DFT (LDA) predicts that Pca2₁ ZrO2 with 6.25% Lu on cation sites, compensated by vacancies on 1.56% of O sites ((111) film with εxx = εyy = -2% in the film plane, one Zr30Lu2O63 SQS supercell, all polar units switched together via the tetragonal phase) (remark: not checked against measurements; probably an upper bound) has a switching barrier Eb of 19.8 meV per formula unit.

HSE06 on r²SCAN+rVV10 geometries predicts that the polar o-phase of ZrO2 (Pca2₁) ((101) film, -3% biaxial strain, homogeneous switching via Pbcm with O crossing the cation planes) (remark: not checked against measurements) has a switching barrier Eb of 127.8 meV per formula unit.

r²SCAN+rVV10 gives Pca2₁ ZrO2 with 6.25% La on cation sites, compensated by vacancies on 1.56% of O sites ((111) film with εxx = εyy = +2% in the film plane, one Zr30La2O63 SQS supercell, all polar units switched together via the tetragonal phase) (remark: not checked against measurements; the tetragonal structure is distorted) a switching barrier Eb of 33.5 meV per formula unit, a ΔE between final and initial polarization states, E_final − E_initial, with dopants kept on their original sites of 32.6 meV per formula unit, a ½ΔP on switching, c-axis component of 39.0 μC/cm² and an OOP spontaneous polarization of 22.2 μC/cm².

r²SCAN+rVV10 predicts that wurtzite AlN with Ca on 8.33% of the cation sites and Hf on 8.33% of the cation sites ((0001) film at +3% biaxial strain, one quasi-random Al40Ca4Hf4N48 cell, lowest unconstrained path found for polarization reversal in 48 formula units) (remark: not checked against measurements) has a switching barrier Eb of 60.4 meV per formula unit.

DFT (LDA) gives Pca2₁ HfO2 with 6.25% Gd on cation sites, compensated by vacancies on 1.56% of O sites ((001) film with εxx = εyy = -3% in the film plane, one Hf30Gd2O63 SQS supercell, all polar units switched together via the tetragonal phase) (remark: not checked against measurements) a switching barrier Eb of 59.9 meV per formula unit, a ΔE between final and initial polarization states, E_final − E_initial, with dopants kept on their original sites of 27.0 meV per formula unit and a ½ΔP on switching, c-axis component of 58.4 μC/cm².

DFT (LDA) predicts that polar orthorhombic (Pca21) HfO2 with La on 6.25% of the cation sites and compensating vacancies on 1.56% of the O sites ((001) film at +2% biaxial strain, one quasi-random Hf30La2O63 cell, uniform polarization reversal through the tetragonal structure) (remark: not checked against measurements; the tetragonal structure is no minimum here, so the path may pass by others) has a switching barrier Eb of 67.9 meV per formula unit, a ΔE between final and initial polarization states, E_final − E_initial, with dopants kept on their original sites of 37.8 meV per formula unit and a ½ΔP on switching, c-axis component of 44.6 μC/cm².

DFT (LDA) predicts that (Li, Ga)-codoped w-ZnO with Li on 16.7% and Ga on 16.7% of cation sites (stress-free, one Zn32Li8Ga8O48 SQS, homogeneous ferroelectric reversal along the path through the layered-hexagonal nonpolar reference) (remark: not checked against measurements) has a switching barrier Eb of 79.8 meV per formula unit, a ΔE between final and initial polarization states, E_final − E_initial, with dopants kept on their original sites of 3.2 meV per formula unit and a ½ΔP on switching, c-axis component of 88.9 μC/cm².

HSE06 on r²SCAN+rVV10 geometries predicts that Sn-substituted Pca2₁ HfO2, 6.25% of cation sites ((001)-oriented film at -2% epitaxial strain, biaxial, one Hf30Sn2O64 special quasirandom structure, uniform switching in which polar layers become spacers and vice versa) (remark: not checked against measurements) has a switching barrier Eb of 81.1 meV per formula unit.

HSE06 on r²SCAN+rVV10 geometries gives wurtzite AlN with Mg on 25% of the cation sites and Zr on 25% of the cation sites, with the dopants filling adjacent basal planes in turn (stress-free, Al24Mg12Zr12N48 cell, uniform polarization reversal through the layered hexagonal structure) (remark: not checked against measurements) a switching barrier Eb of 49.5 meV per formula unit.

DFT (r2SCAN) predicts that cation-codoped polar orthorhombic HfO2 containing La (6.25% of cation sites) and Ta (6.25% of cation sites) ((001) layer, +2% biaxial strain, one quasi-random Hf28La2Ta2O64 structure, lowest polarization-inversion path found with no constraint on the path, 32 formula units) (remark: not checked against measurements; the path passes a structure below both polar states) has a switching barrier Eb of 1.5 meV per formula unit.

HSE06 on r²SCAN+rVV10 geometries gives polar orthorhombic (Pca21) Hf0.5Zr0.5O2 with Ge on 3.12% of the cation sites and Ce on 3.12% of the cation sites (stress-free, one quasi-random Hf15Zr15GeCeO64 cell, uniform polarization reversal with oxygen crossing the cation planes, through Pbcm) (remark: not checked against measurements) a switching barrier Eb of 183.3 meV per formula unit.

r²SCAN+rVV10 gives polar orthorhombic (Pca21) ZrO2 with V on 3.12% of the cation sites and N on 1.56% of the anion sites (stress-free, one quasi-random Zr31VO63N cell, uniform polarization reversal with oxygen crossing the cation planes, through Pbcm) (remark: not checked against measurements) a switching barrier Eb of 125.0 meV per formula unit, a ΔE between final and initial polarization states, E_final − E_initial, with dopants kept on their original sites of 0.1 meV per formula unit and a ½ΔP on switching, c-axis component of 69.2 μC/cm².

DFT (PBEsol) predicts that Gd- and F-doped o-HfO2 (Pca2₁), Gd on 6.25% of cation sites and F on 3.12% of anion sites (at zero stress, one Hf30Gd2O62F2 SQS realization, spatially uniform switching, roles of polar and spacer layers exchanged) (remark: not checked against measurements; another path to the same state is lower) has a switching barrier Eb of 91.7 meV per formula unit.

r²SCAN+rVV10 gives cation-codoped polar orthorhombic HfO2 containing Mg (6.25% of cation sites) and Ta (12.5% of cation sites) (zero stress, single Hf26Ta4Mg2O64 SQS, lowest-energy unconstrained switching path found, 32 f.u. reversed) (remark: not checked against measurements; the saddle is unconfirmed) a switching barrier Eb of 53.8 meV per formula unit.

DFT (LDA) gives Pca2₁ HfO2 with 6.25% Y on cation sites, compensated by vacancies on 1.56% of O sites ((001)-oriented film at -3% epitaxial strain, biaxial, one Hf30Y2O63 special quasirandom structure, uniform switching in which polar layers become spacers and vice versa) (remark: not checked against measurements) a switching barrier Eb of 60.2 meV per formula unit, a ΔE between final and initial polarization states, E_final − E_initial, with dopants kept on their original sites of 26.4 meV per formula unit and a ½ΔP on switching, c-axis component of 58.5 μC/cm².